Relaxed structures from a DFT study of P on C's site at the Si core of the Frank partial of vacancy type in SiC (P63mc)

They can include metastable forms and reference structures, such as a clean host or a free molecule. Learned potentials proposed many of the starting structures, and made any amorphous part.

The defect in the dipole's cell (C359PSi360, net moment 1 μB), relaxed in r2SCAN:
720
Lattice="15.9459 -19.0004 0.0069 16.0182 19.0004 0.1043 0 0 12.3107" pbc="T T T"
Si 19.473 -8.433 0.048
C 14.197 -6.485 0.049
C 21.252 -8.998 0.051
C 19.481 -6.546 0.069
Si 15.983 -5.927 0.066
Si 21.235 -5.865 0.072
C 16.031 -4.058 0.1
C 21.252 -4 0.09
C 10.71 -3.705 0.065
Si 17.795 -3.436 0.103
Si 12.55 -3.335 0.1
C 17.871 -1.565 0.137
Si 21.348 -0.905 0.136
C 8.989 2.862 0.118
C 19.483 3.423 0.141
Si 21.24 3.991 0.133
Si 16.03 4.053 0.144
C 10.688 5.6 0.114
Si 7.119 5.744 0.066
C 16.009 5.927 0.118
C 21.272 5.855 0.101
Si 12.458 6.368 0.116
Si 17.77 6.568 0.109
C 7.126 7.651 0.064
C 12.468 8.246 0.095
C 17.769 8.461 0.088
Si 10.659 8.671 0.086
Si 15.994 9.069 0.089
C 10.662 10.552 0.067
C 12.692 -1.51 0.181
Si 10.981 -0.87 0.232
Si 16.132 -0.935 0.151
C 16.117 0.929 0.177
Si 14.385 1.548 0.198
Si 19.516 1.551 0.194
C 14.291 3.408 0.156
Si 10.734 3.742 0.151
C 11.042 0.918 0.289
C 21.236 0.919 0.255
Si 9.224 1.023 0.395
Si 6.361 0.231 1.224
C 4.499 -0.356 1.349
C 7.999 -3.315 1.406
C 2.631 -2.903 1.449
Si 4.462 -2.306 1.42
Si 0.826 0.327 1.445
C 16.793 -16.748 1.476
C 18.621 -14.197 1.522
C 13.234 -14.03 1.506
Si 15.033 -13.48 1.518
Si 20.41 -13.517 1.549
C 15.043 -11.565 1.544
C 9.729 -11.09 1.521
Si 13.286 -10.815 1.538
C 7.945 -8.382 1.502
Si 11.514 -8.142 1.539
C 6.166 -5.672 1.477
Si 7.971 -5.221 1.462
C 25.203 0.496 1.455
C 6.351 2.285 1.48
Si 2.674 2.882 1.473
C 20.402 -11.588 1.574
Si 18.609 -10.993 1.563
C 18.599 -9.095 1.581
C 13.266 -8.925 1.555
C 23.923 -8.755 1.603
Si 16.83 -8.454 1.576
Si 22.117 -8.308 1.596
C 16.844 -6.566 1.601
C 22.116 -6.44 1.609
C 11.52 -6.261 1.556
Si 18.61 -5.935 1.611
Si 13.34 -5.829 1.59
Si 23.862 -5.714 1.604
C 18.646 -4.064 1.637
C 13.399 -3.981 1.635
C 23.84 -3.893 1.602
Si 15.183 -3.416 1.644
Si 20.395 -3.403 1.636
Si 9.819 -3.01 1.608
Si 25.489 -2.981 1.598
C 29.127 -2.992 1.599
Si 24.217 -1.09 1.565
C 30.937 -0.306 1.57
C 27.352 2.568 1.598
Si 29.189 3.04 1.595
Si 8.04 3.306 1.631
Si 23.866 3.803 1.589
C 8.029 5.215 1.618
C 23.928 5.653 1.597
Si 25.747 6.014 1.61
Si 9.777 6.092 1.645
Si 20.413 6.508 1.639
C 9.796 7.975 1.628
Si 7.981 8.368 1.607
C 15.124 8.416 1.632
C 20.417 8.392 1.62
Si 23.991 8.728 1.611
Si 13.331 8.929 1.631
Si 18.656 9.074 1.623
C 13.322 10.828 1.611
C 18.643 10.974 1.606
Si 11.511 11.278 1.608
Si 22.203 11.417 1.602
Si 16.86 11.625 1.606
C 11.497 13.189 1.598
C 16.843 13.55 1.587
Si 13.23 14.035 1.604
Si 18.642 14.171 1.579
Si 14.988 16.74 1.563
C 15.277 -1.553 1.689
C 20.486 -1.545 1.669
Si 13.551 -0.915 1.717
Si 18.727 -0.934 1.68
Si 27.057 0.652 1.713
C 13.565 0.926 1.748
C 18.674 0.928 1.724
Si 16.946 1.561 1.716
C 11.678 3.319 1.702
C 16.889 3.438 1.686
C 22.081 3.366 1.672
Si 13.409 3.986 1.691
Si 18.636 4.054 1.678
C 13.371 5.837 1.659
C 18.638 5.932 1.651
Si 15.126 6.53 1.653
C 9.95 -1.179 1.8
Si 11.827 1.505 1.803
Si 22.147 1.511 1.821
C 8.765 -0.069 2.044
C 7.284 -0.56 2.612
Si 7.183 -2.509 2.901
Si 3.579 0.306 2.924
C 14.044 -16.685 3.015
Si 15.879 -16.092 3.021
Si 8.847 -7.844 3.041
C 8.833 -5.946 3.019
Si 5.315 -4.947 3.009
C 5.347 -3.002 2.97
C 1.736 -0.325 2.968
Si 24.4 1.29 2.968
C 3.591 2.238 3.003
Si 5.408 2.908 3.028
C 15.915 -14.169 3.051
Si 17.715 -13.553 3.064
Si 12.38 -13.286 3.052
C 17.718 -11.635 3.094
C 12.385 -11.375 3.073
Si 15.943 -10.965 3.089
Si 21.265 -10.886 3.122
Si 10.635 -10.561 3.063
C 15.936 -9.071 3.108
C 21.252 -8.998 3.13
C 10.601 -8.671 3.072
Si 14.179 -8.362 3.101
Si 19.473 -8.433 3.126
Si 24.797 -8.047 3.142
C 14.197 -6.485 3.126
C 19.481 -6.547 3.147
C 24.799 -6.175 3.14
Si 15.983 -5.927 3.143
Si 10.662 -5.568 3.094
Si 26.519 -5.278 3.139
C 10.71 -3.705 3.143
Si 22.987 -3.314 3.143
C 26.49 -3.345 3.132
Si 28.15 -2.349 3.119
C 23.152 -1.42 3.124
C 28.066 -0.254 3.107
Si 29.966 0.367 3.098
C 24.692 3.114 3.113
Si 26.523 3.36 3.143
C 5.384 4.87 3.08
Si 7.118 5.744 3.144
Si 23.07 6.334 3.145
C 7.126 7.65 3.143
C 23.075 8.21 3.149
C 10.662 10.553 3.147
C 21.304 10.849 3.144
C 15.978 10.973 3.148
Si 14.179 11.533 3.15
Si 19.54 11.585 3.142
C 14.156 13.471 3.139
C 19.53 13.506 3.122
Si 15.934 14.178 3.125
C 15.908 16.112 3.106
Si 17.735 16.748 3.092
Si 21.235 -5.865 3.151
C 16.031 -4.058 3.177
C 21.251 -4 3.168
Si 17.795 -3.436 3.181
Si 12.55 -3.335 3.178
C 17.871 -1.565 3.216
Si 16.132 -0.935 3.229
Si 21.349 -0.905 3.211
C 8.989 2.862 3.196
C 14.29 3.408 3.234
C 19.483 3.422 3.219
Si 10.734 3.742 3.229
Si 21.242 3.988 3.209
Si 16.029 4.054 3.222
C 26.598 5.27 3.151
C 10.688 5.601 3.192
C 16.009 5.927 3.196
C 21.272 5.854 3.179
Si 12.457 6.368 3.194
Si 17.77 6.568 3.187
C 12.467 8.246 3.174
C 17.769 8.461 3.166
Si 10.659 8.672 3.165
Si 21.32 8.958 3.156
Si 15.993 9.07 3.167
C 12.692 -1.51 3.259
Si 10.982 -0.87 3.309
C 16.117 0.929 3.258
C 21.236 0.918 3.324
Si 14.385 1.548 3.277
Si 19.518 1.549 3.269
C 11.042 0.918 3.368
Si 9.224 1.023 3.474
Si 6.36 0.231 4.302
C 4.499 -0.357 4.427
Si 7.971 -5.221 4.54
C 7.999 -3.315 4.484
C 2.631 -2.903 4.527
Si 4.461 -2.306 4.498
Si 0.795 0.325 4.512
C 25.281 0.465 4.502
Si 2.668 2.879 4.55
C 16.785 -16.752 4.552
C 18.618 -14.2 4.599
C 13.233 -14.03 4.584
Si 15.032 -13.483 4.595
Si 20.407 -13.518 4.626
C 15.042 -11.566 4.622
C 9.729 -11.086 4.6
Si 18.608 -10.995 4.64
Si 13.286 -10.815 4.616
C 13.266 -8.925 4.633
C 7.945 -8.38 4.58
Si 11.514 -8.141 4.617
C 11.52 -6.26 4.634
C 6.166 -5.672 4.555
Si 24.226 -1.086 4.639
C 30.899 -0.306 4.629
Si 27.187 0.537 4.626
C 6.351 2.284 4.558
Si 14.974 16.754 4.641
C 20.401 -11.589 4.652
C 18.598 -9.096 4.658
C 23.924 -8.751 4.68
Si 16.83 -8.454 4.654
Si 22.118 -8.307 4.673
C 16.844 -6.566 4.679
C 22.118 -6.439 4.686
Si 18.61 -5.935 4.689
Si 13.34 -5.829 4.667
Si 23.864 -5.712 4.68
C 18.646 -4.064 4.714
C 13.399 -3.981 4.712
C 23.844 -3.893 4.679
Si 15.183 -3.416 4.722
Si 20.396 -3.402 4.714
Si 9.819 -3.01 4.685
Si 25.491 -2.971 4.675
C 29.112 -2.938 4.655
C 20.489 -1.544 4.747
C 27.365 2.535 4.657
Si 29.184 3.035 4.665
Si 8.039 3.306 4.709
C 22.087 3.362 4.748
Si 23.868 3.809 4.664
C 8.029 5.215 4.695
C 23.928 5.658 4.676
C 13.371 5.837 4.737
C 18.638 5.931 4.729
Si 25.747 6.019 4.689
Si 9.777 6.092 4.723
Si 15.125 6.531 4.731
Si 20.413 6.508 4.716
C 9.796 7.975 4.706
Si 7.981 8.37 4.684
C 15.123 8.418 4.71
C 20.416 8.393 4.698
Si 23.991 8.73 4.689
Si 13.328 8.932 4.709
Si 18.655 9.075 4.701
C 13.319 10.832 4.689
C 18.643 10.975 4.684
Si 11.51 11.291 4.682
Si 22.203 11.418 4.68
Si 16.86 11.628 4.683
C 11.496 13.208 4.671
C 16.844 13.552 4.666
Si 13.218 14.077 4.666
Si 18.642 14.171 4.657
C 15.277 -1.554 4.767
Si 13.551 -0.915 4.795
Si 18.73 -0.935 4.758
C 13.565 0.925 4.827
C 18.682 0.928 4.805
Si 16.951 1.561 4.795
C 11.678 3.319 4.78
C 16.891 3.438 4.764
Si 13.409 3.986 4.769
Si 18.638 4.054 4.755
C 9.951 -1.179 4.878
Si 11.827 1.505 4.881
Si 22.178 1.504 4.874
C 8.765 -0.07 5.122
C 7.285 -0.56 5.689
C 5.348 -3.003 6.047
Si 7.183 -2.509 5.978
C 1.722 -0.325 6.038
Si 3.571 0.306 5.998
Si 24.472 1.275 5.987
C 14.042 -16.689 6.091
Si 15.874 -16.095 6.097
C 15.914 -14.17 6.128
Si 17.714 -13.554 6.142
Si 12.379 -13.288 6.127
Si 10.636 -10.559 6.14
C 10.601 -8.669 6.149
Si 8.847 -7.844 6.119
C 8.833 -5.945 6.097
Si 5.315 -4.947 6.086
C 28.076 -0.269 6.147
C 3.588 2.237 6.079
Si 5.407 2.908 6.105
C 17.717 -11.636 6.172
C 12.384 -11.376 6.15
Si 15.943 -10.966 6.166
Si 21.264 -10.886 6.199
C 15.936 -9.071 6.186
C 21.252 -8.998 6.207
Si 14.179 -8.362 6.179
Si 19.473 -8.434 6.203
Si 24.798 -8.044 6.219
C 14.197 -6.485 6.204
C 19.481 -6.547 6.224
C 24.8 -6.173 6.218
Si 15.983 -5.927 6.221
Si 21.235 -5.865 6.228
Si 10.662 -5.568 6.172
Si 26.52 -5.27 6.216
C 21.253 -4.001 6.245
C 10.71 -3.705 6.221
Si 22.99 -3.315 6.217
C 26.493 -3.339 6.211
Si 28.158 -2.335 6.19
C 23.156 -1.423 6.2
Si 29.965 0.357 6.168
C 24.696 3.106 6.182
Si 26.534 3.339 6.198
C 5.383 4.87 6.158
C 26.599 5.262 6.222
Si 7.118 5.744 6.221
Si 23.068 6.338 6.22
C 7.126 7.651 6.22
C 23.074 8.213 6.226
C 17.768 8.462 6.244
Si 10.659 8.675 6.242
Si 21.319 8.959 6.233
Si 15.992 9.073 6.244
C 10.662 10.557 6.222
C 21.304 10.85 6.221
C 15.975 10.977 6.225
Si 14.175 11.544 6.222
Si 19.54 11.585 6.219
C 14.149 13.488 6.205
C 19.531 13.506 6.199
Si 15.93 14.184 6.2
C 15.904 16.115 6.181
Si 17.73 16.749 6.167
C 16.031 -4.058 6.255
Si 17.795 -3.436 6.259
Si 12.55 -3.335 6.255
C 17.872 -1.565 6.294
C 12.691 -1.51 6.336
Si 16.133 -0.935 6.307
Si 21.357 -0.906 6.288
C 16.119 0.929 6.336
Si 19.537 1.549 6.344
C 8.989 2.862 6.274
C 14.291 3.408 6.312
C 19.487 3.422 6.296
Si 10.734 3.742 6.307
Si 21.244 3.987 6.283
Si 16.03 4.054 6.3
C 10.688 5.6 6.27
C 16.009 5.928 6.273
C 21.272 5.853 6.255
Si 12.457 6.369 6.271
Si 17.77 6.568 6.265
C 12.466 8.247 6.251
Si 10.981 -0.871 6.387
C 11.042 0.917 6.445
C 21.27 0.921 6.398
Si 14.387 1.548 6.355
Si 9.223 1.023 6.551
Si 6.36 0.231 7.377
C 4.499 -0.357 7.501
C 16.785 -16.752 7.629
C 6.166 -5.672 7.632
Si 7.971 -5.221 7.618
C 7.999 -3.316 7.562
C 2.631 -2.903 7.602
Si 4.461 -2.306 7.574
Si 0.796 0.325 7.586
C 25.274 0.466 7.561
Si 27.186 0.538 7.637
C 6.351 2.284 7.634
Si 2.668 2.879 7.627
C 18.618 -14.2 7.677
C 13.233 -14.03 7.661
Si 15.032 -13.483 7.671
Si 20.407 -13.518 7.703
C 15.042 -11.566 7.699
C 20.401 -11.589 7.729
C 9.728 -11.085 7.675
Si 18.608 -10.995 7.717
Si 13.286 -10.815 7.693
C 18.598 -9.096 7.735
C 13.266 -8.925 7.71
Si 16.83 -8.454 7.731
C 7.945 -8.38 7.658
Si 11.514 -8.141 7.695
C 11.52 -6.261 7.712
Si 13.34 -5.829 7.745
C 29.112 -2.938 7.733
Si 24.228 -1.092 7.711
C 30.899 -0.306 7.707
C 27.364 2.535 7.725
Si 29.184 3.035 7.735
Si 23.868 3.812 7.732
C 23.928 5.66 7.748
C 11.496 13.208 7.747
C 16.845 13.552 7.74
Si 13.218 14.077 7.74
Si 18.642 14.171 7.733
Si 14.974 16.753 7.718
C 23.924 -8.751 7.756
Si 22.118 -8.307 7.75
C 16.845 -6.566 7.757
C 22.118 -6.439 7.764
Si 18.61 -5.935 7.766
Si 23.865 -5.713 7.757
C 18.647 -4.064 7.792
C 13.399 -3.981 7.79
C 23.844 -3.894 7.756
Si 15.183 -3.417 7.799
Si 20.397 -3.402 7.79
Si 9.819 -3.01 7.763
Si 25.492 -2.974 7.751
C 15.277 -1.554 7.844
C 20.491 -1.542 7.824
Si 18.732 -0.935 7.835
Si 8.039 3.306 7.786
C 16.892 3.437 7.841
C 22.086 3.366 7.826
Si 13.409 3.986 7.846
Si 18.639 4.053 7.832
C 8.029 5.215 7.772
C 13.371 5.837 7.814
C 18.639 5.931 7.806
Si 25.747 6.02 7.759
Si 9.777 6.092 7.8
Si 15.125 6.531 7.808
Si 20.413 6.508 7.792
C 9.796 7.975 7.782
Si 7.981 8.37 7.76
C 15.123 8.418 7.787
C 20.416 8.392 7.775
Si 23.991 8.731 7.766
Si 13.328 8.932 7.784
Si 18.655 9.075 7.778
C 13.318 10.832 7.762
C 18.643 10.975 7.761
Si 11.51 11.29 7.758
Si 22.203 11.418 7.758
Si 16.86 11.627 7.759
Si 13.55 -0.916 7.873
C 13.565 0.925 7.904
C 18.691 0.928 7.879
Si 16.956 1.561 7.87
C 11.678 3.319 7.857
C 9.95 -1.179 7.955
Si 11.827 1.505 7.958
Si 22.166 1.514 7.973
C 8.765 -0.07 8.199
C 7.284 -0.559 8.766
Si 24.431 1.295 9.016
C 5.347 -3.003 9.124
Si 7.183 -2.509 9.056
C 1.736 -0.326 9.107
Si 3.579 0.306 9.071
C 14.044 -16.685 9.167
Si 15.879 -16.092 9.173
C 15.915 -14.169 9.206
Si 17.715 -13.553 9.219
Si 12.38 -13.286 9.203
C 17.718 -11.635 9.249
C 12.384 -11.375 9.228
Si 15.943 -10.965 9.243
Si 10.635 -10.561 9.218
C 10.601 -8.671 9.227
Si 8.847 -7.844 9.197
C 8.833 -5.946 9.175
Si 5.315 -4.947 9.164
C 28.06 -0.252 9.186
Si 29.966 0.367 9.236
C 3.591 2.238 9.156
Si 5.408 2.908 9.182
C 5.384 4.87 9.235
Si 17.735 16.748 9.242
Si 21.265 -10.886 9.276
C 15.936 -9.071 9.264
C 21.252 -8.998 9.284
Si 14.179 -8.362 9.256
Si 19.473 -8.434 9.28
Si 24.797 -8.047 9.297
C 14.197 -6.485 9.282
C 19.481 -6.547 9.302
C 24.799 -6.176 9.296
Si 15.983 -5.927 9.299
Si 21.235 -5.865 9.304
Si 10.662 -5.568 9.25
Si 26.519 -5.28 9.293
C 16.031 -4.058 9.333
C 21.252 -4.001 9.323
C 10.71 -3.705 9.299
Si 17.795 -3.436 9.336
Si 12.55 -3.335 9.333
Si 22.988 -3.317 9.293
C 26.49 -3.347 9.29
Si 28.15 -2.35 9.262
C 23.154 -1.426 9.275
C 24.69 3.113 9.25
Si 26.525 3.365 9.253
C 26.598 5.272 9.293
C 10.688 5.6 9.347
Si 7.118 5.744 9.298
C 21.273 5.854 9.333
Si 23.07 6.335 9.298
Si 12.457 6.368 9.349
Si 17.77 6.568 9.342
C 7.126 7.65 9.297
C 12.467 8.246 9.328
C 23.075 8.21 9.304
C 17.769 8.461 9.321
Si 10.659 8.672 9.318
Si 21.32 8.958 9.31
Si 15.994 9.07 9.322
C 10.662 10.553 9.297
C 21.304 10.849 9.299
C 15.978 10.973 9.302
Si 14.179 11.533 9.294
Si 19.54 11.585 9.297
C 14.157 13.47 9.272
C 19.53 13.506 9.276
Si 15.934 14.178 9.275
C 15.907 16.112 9.256
C 17.872 -1.564 9.37
C 12.691 -1.51 9.414
Si 16.133 -0.935 9.383
Si 21.355 -0.907 9.368
C 16.12 0.929 9.41
Si 14.387 1.548 9.431
Si 19.532 1.55 9.426
C 8.989 2.862 9.351
C 14.291 3.408 9.389
C 19.487 3.422 9.374
Si 10.734 3.742 9.384
Si 21.243 3.99 9.363
Si 16.03 4.053 9.377
C 16.009 5.927 9.35
Si 10.981 -0.871 9.465
C 11.042 0.917 9.522
C 21.265 0.92 9.487
Si 9.223 1.023 9.628
Si 6.361 0.231 10.456
C 7.999 -3.316 10.639
C 4.499 -0.357 10.579
C 25.189 0.499 10.609
Si 27.056 0.653 10.55
C 16.793 -16.748 10.705
C 13.233 -14.031 10.739
Si 15.033 -13.48 10.748
C 7.945 -8.382 10.735
C 6.166 -5.672 10.71
Si 7.971 -5.222 10.696
C 2.631 -2.903 10.68
Si 4.462 -2.306 10.652
Si 0.827 0.326 10.651
C 6.351 2.285 10.712
Si 2.674 2.882 10.703
C 18.621 -14.197 10.754
Si 20.41 -13.517 10.781
C 15.042 -11.565 10.777
C 20.402 -11.588 10.807
C 9.729 -11.089 10.754
Si 18.609 -10.993 10.794
Si 13.286 -10.815 10.771
C 18.599 -9.095 10.813
C 13.266 -8.925 10.788
C 23.923 -8.755 10.833
Si 16.83 -8.454 10.809
Si 22.117 -8.308 10.828
Si 11.514 -8.142 10.772
C 16.845 -6.566 10.834
C 22.117 -6.44 10.841
C 11.52 -6.261 10.789
Si 18.61 -5.935 10.843
Si 13.34 -5.829 10.823
Si 23.862 -5.714 10.834
C 23.841 -3.893 10.835
Si 9.818 -3.01 10.841
Si 25.492 -2.983 10.83
C 29.126 -2.991 10.79
Si 24.216 -1.094 10.787
C 30.939 -0.306 10.764
C 27.351 2.566 10.783
Si 29.189 3.039 10.806
Si 23.867 3.805 10.814
C 23.928 5.654 10.827
Si 25.747 6.015 10.84
Si 7.981 8.368 10.838
Si 23.991 8.729 10.844
C 13.322 10.828 10.84
C 18.643 10.974 10.839
Si 11.511 11.278 10.833
Si 22.203 11.417 10.835
Si 16.86 11.625 10.837
C 11.497 13.189 10.822
C 16.843 13.55 10.818
Si 13.23 14.034 10.803
Si 18.642 14.17 10.811
Si 14.987 16.739 10.796
C 18.646 -4.064 10.869
C 13.399 -3.981 10.867
Si 15.183 -3.416 10.877
Si 20.396 -3.402 10.868
C 15.277 -1.553 10.921
C 20.489 -1.543 10.901
Si 13.55 -0.915 10.95
Si 18.729 -0.935 10.912
Si 16.95 1.561 10.947
Si 8.04 3.306 10.864
C 11.678 3.319 10.934
C 16.891 3.438 10.918
C 22.083 3.365 10.907
Si 13.409 3.986 10.924
Si 18.638 4.054 10.91
C 8.029 5.215 10.85
C 13.371 5.837 10.892
C 18.639 5.931 10.883
Si 9.777 6.092 10.878
Si 15.126 6.53 10.886
Si 20.413 6.508 10.871
C 9.796 7.975 10.86
C 15.125 8.416 10.865
C 20.417 8.392 10.853
Si 13.331 8.929 10.862
Si 18.656 9.074 10.856
C 9.95 -1.179 11.033
C 13.565 0.926 10.98
C 18.681 0.928 10.955
Si 11.827 1.505 11.035
Si 22.149 1.514 11.073
C 8.765 -0.069 11.277
C 7.284 -0.559 11.844
Si 7.183 -2.509 12.134
C 14.067 -16.66 12.246
Si 5.315 -4.947 12.241
C 5.347 -3.003 12.202
C 1.732 -0.324 12.193
Si 3.579 0.307 12.153
Si 24.419 1.29 12.154
C 3.592 2.239 12.235
Si 15.9 -16.071 12.252
C 15.922 -14.158 12.283
Si 17.721 -13.547 12.297
Si 12.379 -13.289 12.283
C 17.72 -11.632 12.327
C 12.384 -11.377 12.306
Si 15.944 -10.965 12.321
Si 10.635 -10.562 12.296
C 15.936 -9.071 12.341
C 10.601 -8.672 12.305
Si 14.179 -8.362 12.334
Si 8.847 -7.845 12.274
C 8.833 -5.946 12.252
Si 10.662 -5.568 12.328
P 28.018 -0.32 12.298
Si 30.167 0.424 12.323
Si 5.409 2.909 12.26
C 24.69 3.109 12.338
C 5.385 4.871 12.313
C 15.91 16.109 12.336
Si 17.738 16.748 12.322
Si 21.265 -10.886 12.354
Si 24.793 -8.056 12.375
C 24.791 -6.189 12.374
Si 26.507 -5.326 12.372
C 26.47 -3.421 12.368
Si 22.987 -3.312 12.373
Si 28.167 -2.614 12.351
C 23.153 -1.414 12.355
Si 26.52 3.345 12.354
C 26.599 5.26 12.377
Si 23.07 6.333 12.377
C 23.075 8.209 12.381
Si 21.32 8.957 12.388
C 21.304 10.849 12.377
C 15.978 10.973 12.381
Si 14.179 11.531 12.377
Si 19.54 11.585 12.375
C 14.152 13.472 12.361
C 19.53 13.506 12.354
Si 15.933 14.174 12.355
